barium calcium magnesium antimonide (Ba$_2$CaMg$_6$Sb$_6$) (P$\bar{3}$1m)
functional: r2SCAN+D4
remark: doubtful: it includes the strain energy of another functional's geometry
mixing energy relative to CaMg$_2$Sb$_2$ and BaMg$_2$Sb$_2$ in the P$\bar{3}$m1 structure: 15.60 meV/atom